* cubic Ru$_2$ZrAl (Fm-3m), (110) slab: RPBE (remark: on (110), next to Al, Ru and Zr) final-state energy E$_{FS}$ for N$_2$ dissociation (adjacent fragments, RPBE) -1.10 eV
* hexagonal SnSi$_7$ (P6$_3$mc): r²SCAN+rVV10 shear modulus G 59 GPa, Young's modulus of elasticity 146 GPa
* Zr2NbTe2 (I4/mmm), no spin: r²SCAN+rVV10 average volume per atom 24.6 Å3/atom
* tetragonal LiCuGaAlS$_4$ (I-4), (100) slab: r²SCAN+rVV10 E$_{surf}$ 0.92 J/m2
* monoclinic Sr$_3$AlN$_3$ (P2$_1$/c): HSE06 calculated energy gap 2.45 eV
* hexagonal Bi$_2$Si$_3$O$_9$ (P6$_3$/m): r2SCAN self-trapping energy E$_{ST}$ for electrons 0.44 eV, self-trapped electron level depth 1.70 eV, electron self-trapping energy at a metal or metalloid site 0.44 eV
* trigonal Ni$_3$In$_2$Sb (P3m1): LDA magnetization M 0.00 μB/atom
* orthorhombic Mg$_3$In$_2$AlP$_3$Se$_3$ (Pmn2$_1$), carriers: holes: HSE06 with spin-orbit coupling where it matters, averaged at 300 K, over all directions direction-averaged hole mass from HSE06 0.50 mₑ
* gruzdevite (Cu$_6$Hg$_3$Sb$_4$S$_{12}$), (3-2-12) slab: r2SCAN (remark: may be polar) E$_{surf}$ 0.37 J/m2
* orthorhombic Sr$_2$Al$_2$O$_5$ (Ima2), (411) slab: r2SCAN (remark: may be polar) E$_{surf}$ 1.29 J/m2
* monoclinic Tl$_2$CuVSe$_4$ (C2): DD-r²SCANH with spin-orbit coupling DD-r2SCANH minimum direct gap minus fundamental gap 0.40 eV
* tetragonal Ba$_4$Zn$_5$As$_4$O$_3$ (I-4m2), (105) slab: r²SCAN+rVV10 E$_{surf}$ 0.81 J/m2
* Cs16Ag7Bi8InBr48 (R-3): HSE06 calculated energy gap 1.95 eV
* monoclinic Cu$_2$V$_4$O$_{11}$ (C2/m): r²SCAN+U heat of formation -2.00 eV/atom
* orthorhombic ZnIn$_2$SnN$_4$ (Pmn2$_1$): r²SCAN+rVV10 average volume per atom 14.4 Å3/atom
* C15 YPt$_2$: a learned potential, on slabs that it relaxed and DFT didn't area-weighted surface energy of the Wulff shape (MLIP-relaxed slabs, no DFT relaxation) 2.06 J/m2, area fraction of the dominant facet family in the Wulff shape (MLIP-relaxed slabs, no DFT relaxation) 29 %, Wulff shape flatness (MLIP-relaxed slabs, no DFT relaxation) 1, elongation of the equilibrium crystal shape from slabs relaxed with a machine-learned potential rather than DFT 1, sphericity Ψ of the Wulff construction from slabs optimized with a machine-learned interatomic potential and not with DFT 0.99
* hexagonal GaO (gallium monoxide) (P6$_3$/mmc): rev-vdW-DF2 magnetization M 0.00 μB/atom
* RuPt4 (R-3m): r2SCAN average volume per atom 14.9 Å3/atom
* tetragonal AgAlSiS$_4$ (I-4): HSE06 calculated energy gap 4.02 eV
* monoclinic In$_3$AsTe$_3$ (Cm): r²SCAN+rVV10 bulk modulus B 33 GPa
* rhombohedral AuHf$_2$(PO$_4$)$_3$ (R-3c): HSE06 calculated energy gap 4.03 eV
* orthorhombic Ta$_7$MoSi$_{16}$ (P222), (311) slab: r2SCAN E$_{surf}$ 1.89 J/m2
* monoclinic InAlTe$_2$ (C2/c): HSE06 calculated direct band gap 0.74 eV, calculated band gap with SOC 0.64 eV
* trigonal Zr$_3$Ta$_6$PbSnC$_7$ (P3m1): r2SCAN mass per unit volume 11.57 g/cm³, E$_{compound}$ − E$_{competing}$ phases 55 meV per atom, cohesive energy per atom 7.60 eV/atom, DOS at the Fermi level 0.23 per eV per atom